CsRbTl2I4 (space group P2/m), In substituting for Tl (site 1 of 2), 1 in 8; r2SCAN+rVV10; substitution energy: 0.52 eV